r²SCAN run on Mg₂GaSn₃ (space group P4/mmm) finished: reflectivity at 450 nm = 81 %, reflectivity at 550 nm = 81 %, reflectivity at 633 nm = 82 %, reflectivity at 650 nm = 83 %
r²SCAN run on TiTa₂NbC₄ (space group P2/m) finished: reflectivity at 450 nm = 31 %, reflectivity at 550 nm = 35 %, reflectivity at 633 nm = 45 %, reflectivity at 650 nm = 47 %
r2SCAN+U run on Pu₂Br₄F (space group R-3m) finished: reflectivity at 450 nm = 16 %, reflectivity at 550 nm = 14 %, reflectivity at 633 nm = 13 %, reflectivity at 650 nm = 13 %
r²SCAN run on ScPd (space group Pnma) finished: reflectivity at 450 nm = 38 %, reflectivity at 550 nm = 50 %, reflectivity at 633 nm = 55 %, reflectivity at 650 nm = 55 %
r²SCAN run on Mg2Ir5BeB2 (space group P4/mbm) finished: reflectivity at 450 nm = 40 %, reflectivity at 550 nm = 42 %, reflectivity at 633 nm = 48 %, reflectivity at 650 nm = 49 %
r²SCAN run on Mg5Zn4Ga (space group P4/mmm) finished: reflectivity at 450 nm = 76 %, reflectivity at 550 nm = 74 %, reflectivity at 633 nm = 90 %, reflectivity at 650 nm = 91 %
r²SCAN run on YScZn (space group Pnma) finished: reflectivity at 450 nm = 50 %, reflectivity at 550 nm = 50 %, reflectivity at 633 nm = 52 %, reflectivity at 650 nm = 53 %
r²SCAN run on ScZrRh (space group Cmcm) finished: reflectivity at 450 nm = 48 %, reflectivity at 550 nm = 56 %, reflectivity at 633 nm = 59 %, reflectivity at 650 nm = 60 %
r²SCAN run on TaFe₅ (space group F-43m) finished: reflectivity at 450 nm = 50 %, reflectivity at 550 nm = 62 %, reflectivity at 633 nm = 61 %, reflectivity at 650 nm = 61 %
r²SCAN run on Ta3WRu2 (space group P4/mmm) finished: reflectivity at 450 nm = 57 %, reflectivity at 550 nm = 58 %, reflectivity at 633 nm = 59 %, reflectivity at 650 nm = 59 %
r²SCAN run on Ag₉InAl₂ (space group P4/mmm) finished: reflectivity at 450 nm = 67 %, reflectivity at 550 nm = 80 %, reflectivity at 633 nm = 81 %, reflectivity at 650 nm = 80 %
r2SCAN+rVV10 run on NbSeS (space group P-3m1) finished: reflectivity at 450 nm = 38 %, reflectivity at 550 nm = 32 %, reflectivity at 633 nm = 31 %, reflectivity at 650 nm = 31 %
r²SCAN run on Sr₂ScPt₄Sn₃ (space group P-4m2) finished: reflectivity at 450 nm = 42 %, reflectivity at 550 nm = 49 %, reflectivity at 633 nm = 45 %, reflectivity at 650 nm = 48 %
r²SCAN run on MgCuAu₂ (space group P4/mmm) finished: reflectivity at 450 nm = 64 %, reflectivity at 550 nm = 62 %, reflectivity at 633 nm = 75 %, reflectivity at 650 nm = 78 %
r2SCAN+rVV10 run on LaY₂Sb₃ (space group P-3m1) finished: reflectivity at 450 nm = 38 %, reflectivity at 550 nm = 38 %, reflectivity at 633 nm = 39 %, reflectivity at 650 nm = 39 %
r²SCAN run on RhPdCu (space group P4/nmm) finished: reflectivity at 450 nm = 68 %, reflectivity at 550 nm = 71 %, reflectivity at 633 nm = 73 %, reflectivity at 650 nm = 74 %